Calculated properties

## TiGe2O6 (space group C2), (001) surface, 11.6 Å film
PBE results
VBM depth below vacuum: 8.28 eV

## Ga4Te2SeS, sheet
HSE06 results
remark: doubtful
VBM depth below vacuum: 6.02 eV

## (1 0 0) ordered AlP<sub>0.2</sub>As<sub>0.8</sub> surface (space group I-4m2), film 4.0 angstroms in thickness
LDA results
VBM depth below vacuum: 5.68 eV

## (1 0 0) tetragonal zirconia surface, film 7.2 angstroms in thickness
vdW-DF results
VBM depth below vacuum: 6.15 eV

## V2Cl2FBr3, sheet
r²SCAN+rVV10 results
remark: doubtful
VBM depth below vacuum: 6.45 eV

## (1 1 1) vacancy-ordered double perovskite cesium tellurium iodide surface, film 13.4 angstroms in thickness
PBE results
VBM depth below vacuum: 5.77 eV

## hexagonal diamond (carbon), (10-11) slab, hydrogen-terminated film, 4.8 Å thick
PBE results
VBM depth below vacuum: 3.94 eV

## (1 0 0) ordered Sn<sub>0.5</sub>Ge<sub>0.5</sub>O<sub>2</sub> surface (space group P-42<sub>1</sub>m), film 9.2 angstroms in thickness
PBEsol results
VBM depth below vacuum: 7.98 eV

## GeSi3 (space group R3m), (11-20) surface, 3.9 Å film, hydrogen-capped
PW91 results
VBM depth below vacuum: 5.11 eV

## ordered GaP<sub>0.5</sub>Sb<sub>0.5</sub>, thin film exposing the (11-20) face, ~8 Å thick ({110} of the parent cubic lattice), outermost Sb replaced by As
PBE results
VBM depth below vacuum: 5.01 eV

## GaSe, sheet
PBE results
VBM depth below vacuum: 5.82 eV

## CsAuBr₃ perovskite (space group I4/mmm), (100) facet, thickness t = 7.9 Å
PBE results
VBM depth below vacuum: 6.38 eV

## (11-20) ordered Cd<sub>0.5</sub>Hg<sub>0.5</sub>Te surface (space group R3m), film 9.2 angstroms in thickness
PBEsol results
VBM depth below vacuum: 5.08 eV

## (0 0 1) Ni<sub>3</sub>LiNa<sub>2</sub>O<sub>6</sub> surface (space group P-1), film 6.2 angstroms in thickness
PBEsol results
VBM depth below vacuum: 3.44 eV

## (10-10) InAl<sub>5</sub>Sb<sub>6</sub> surface (space group P31m), film 19.6 angstroms in thickness
HSE06 results
VBM depth below vacuum: 5.16 eV

## galena (lead sulfide), (0 0 1) slab, film 5.9 angstroms in thickness
LDA results
VBM depth below vacuum: 4.66 eV
measured: PbS (Fm-3m): ionisation energy 5 eV (photoemission threshold)